DFT results

* a-InGaZnO₄ (low density, 5.24 g/cc), Zn atom (with a share of the trapped electrons; neighbours O at 2.01, 2.18 and 2.45 Å; nearest metal Ga at 2.50 Å; 1.44 Å from the defect) at an O vacancy (charge 0; the missing O was bonded to 2 Ga and 1 Zn; nearest metals Zn at 1.4 Å, Ga at 1.7 Å, Ga at 2.8 Å, Ga at 3.6 Å and In at 3.7 Å): HSE06 on r²SCAN geometries (remark: such values missed their lab check; a learned potential made the glass) quadrupole coupling C_Q of ⁶⁷Zn -31.0 MHz, field-gradient asymmetry η 0.80
* amorphous multicomponent oxide with In, Ga and Zn cations in a mole ratio of 1:3:6, Zn atom (bonded to 4 O; 2.56 Å from the defect) at interstitial H (charge -1; as a hydroxyl; nearest metals Zn at 2.4 Å, Zn at 2.5 Å, Zn at 2.6 Å, Ga at 2.6 Å and Zn at 3.0 Å): LAK on r²SCAN geometries (remark: such values missed their lab check; a learned potential made the glass; metals trap two of the electrons, and in HSE06 such forms are almost never as stable as charge +1; includes a lasting rearrangement of the glass) quadrupole coupling C_Q of ⁶⁷Zn 22.8 MHz